A (11-20) slab of CuMgNaF6 (space group #149) (slab thickness = 7.7 Å) was studied in HISS (remark: doubtful: the run may have ended in a false, metastable or unconverged electronic or spin state), where its calculated band gap equals 3.6 eV.
Within PBEsol, a neutral vacant scandium site (next to 3 Ag, 5 Ir and 6 Sc) in AgIr3Sc4 (space group #166) (32-atom supercell) is found to have a density of states within about 0.4 eV of the Fermi level of 0.470 states/eV per atom.
Within LDA, a neutral vacant chromium site (6-fold site) in Cr5MgS8 (space group #119) (supercell size: 28 atoms, reference: pure elements) (remark: doubtful: it includes the strain energy of another functional's geometry) is found to have a formation energy of 2.6 eV.
A neutral potassium interstitial in Cu3K2CsSb2 (space group #166) (32-atom supercell) was studied in r2SCAN, where its largest shift of a host atom equals 1.264 Å.
Within r2SCAN, the (110) surface of Ta4W3Mo4 (space group C2/m) (8.9 Å film) is found to have a mean distance to the nearest neighbour of 2.653 Å, a distance between the film's outermost nuclei of 8.029 Å and a shortest distance between two atoms of 2.561 Å.
Within TM, a (11-20) slab of Au2ScMgSi2 (space group #187) (slab thickness = 8.4 Å) is found to have a density of states within about 0.2 eV of the Fermi level of 0.439 states/eV per atom.
Within HSEsol, the (100) surface of BeZn3Se4 (space group I-42m) (5.5 Å film) is found to have a calculated smallest direct gap of 1.528 eV.
A neutral vacant lanthanum site in Al2LaBaO6 (space group #225) (supercell size: 40 atoms, reference: pure elements) was studied in MS-B86bl (remark: doubtful: it includes the strain energy of another functional's geometry), where its formation energy equals 12.2 eV.
Within r2SCAN, AlHg2CuTe4 (space group #31) is found to have a lattice constant a of 8.821 Å, a lattice constant b of 7.714 Å and a lattice constant c of 7.325 Å.
Within r²SCAN+D3(BJ), a neutral Se vacancy (site 4 of 4) in Hf2TaS2Se4 (space group P3m1) (36-atom cell, from the pure elements) is found to have a formation energy of 2.3 eV.
Antimony replacing arsenic (site 1 of 4) in anorpiment (arsenic trisulfide) (1 of 16 replaced) was studied in r²SCAN+D3(BJ), where its lattice constant a equals 5.782 Å, its lattice constant b equals 8.827 Å, its lattice constant c equals 10.26 Å, its mean distance from the doped site to its 3 nearest neighbours equals 2.467 Å and its change in volume per atom equals 0.733 %.
Within r2SCAN, barium replacing lanthanum in PdLaSi (space group #198) (25% Ba doping) (remark: doubtful: the average over energy may be far from the value at the Fermi level itself, and can even change the other way) is found to have a density of states within about 0.4 eV of the Fermi level of 0.515 states/eV per atom.